Calculated properties

C4Cl2K2N4Pt (space group #14) by r2SCAN -> electron density of states mass 2.8 m_e, effective density of conduction states at 300 K 1.2e+20 per cm³, distance to the next conduction band 0.09 eV, hole mass 3.8 m_e, hole density of states mass 6.0 m_e, effective density of valence states at 300 K 3.7e+20 per cm³
Ba3InSb3 (space group #62) by r2SCAN+rVV10 -> electron density of states mass 0.43 m_e, effective density of conduction states at 300 K 7e+18 per cm³, distance to the next conduction band 0.01 eV, hole mass 0.45 m_e, hole density of states mass 0.54 m_e, effective density of valence states at 300 K 1e+19 per cm³
C11H13CuNO6 (space group P21) by r2SCAN+rVV10 -> electron density of states mass 5.8 m_e, effective density of conduction states at 300 K 3.5e+20 per cm³, distance to the next conduction band of its spin 0.00 eV, distance to the conduction bottom of the other spin 2.00 eV, hole mass 18 m_e, hole density of states mass 11 m_e
Pb2Cm2O7 (space group Fd-3m) by r2SCAN -> electron density of states mass 0.26 m_e, effective density of conduction states at 300 K 3.3e+18 per cm³, distance to the next conduction band of its spin 2.42 eV, hole mass 2.6 m_e, hole density of states mass 4.7 m_e, effective density of valence states at 300 K 2.6e+20 per cm³
Co3(SeO3)3·H2O (space group #2) by r2SCAN+U -> electron density of states mass 19 m_e, effective density of conduction states at 300 K 2.1e+21 per cm³, distance to the next conduction band of its spin 0.02 eV, hole mass 20 m_e, hole density of states mass 12 m_e, effective density of valence states at 300 K 1.1e+21 per cm³
Bi5Cu2K3S10 (space group #58) by r2SCAN+rVV10 -> electron density of states mass 2.1 m_e, effective density of conduction states at 300 K 7.6e+19 per cm³, distance to the next conduction band 0.00 eV, hole mass 1.3 m_e, hole density of states mass 6.1 m_e, effective density of valence states at 300 K 3.8e+20 per cm³
RbS2IO8 (space group C2/m) by r2SCAN -> electron density of states mass 11 m_e, effective density of conduction states at 300 K 9.2e+20 per cm³, distance to the next conduction band 0.45 eV, hole mass 7.9 m_e, hole density of states mass 12 m_e, effective density of valence states at 300 K 1.1e+21 per cm³
AuF8Pd2 (space group #12) by r2SCAN -> electron density of states mass 6.0 m_e, effective density of conduction states at 300 K 3.7e+20 per cm³, distance to the next conduction band of its spin 0.02 eV, hole mass 2.4 m_e, hole density of states mass 5.3 m_e, effective density of valence states at 300 K 3e+20 per cm³
BaCaMgPSb (space group #36) by r2SCAN+rVV10 -> electron density of states mass 0.51 m_e, effective density of conduction states at 300 K 9.1e+18 per cm³, distance to the next conduction band 0.83 eV, hole mass 0.71 m_e, hole density of states mass 0.97 m_e, effective density of valence states at 300 K 2.4e+19 per cm³
Na3HoEr2Te6 (space group C2/m) by r2SCAN+rVV10 -> electron density of states mass 1.3 m_e, effective density of conduction states at 300 K 3.6e+19 per cm³, distance to the next conduction band 0.31 eV, hole mass 0.50 m_e, hole density of states mass 1.0 m_e, effective density of valence states at 300 K 2.6e+19 per cm³
PS5Cl (space group P1) by r2SCAN+rVV10 -> electron density of states mass 2.2 m_e, effective density of conduction states at 300 K 8.4e+19 per cm³, distance to the next conduction band 0.59 eV, hole mass 2.1 m_e, hole density of states mass 3.3 m_e, effective density of valence states at 300 K 1.5e+20 per cm³
Cu2S2Se2SiZn (space group #42) by r2SCAN -> electron density of states mass 0.20 m_e, effective density of conduction states at 300 K 2.2e+18 per cm³, distance to the next conduction band 0.77 eV, hole mass 0.77 m_e, hole density of states mass 1.3 m_e, effective density of valence states at 300 K 3.8e+19 per cm³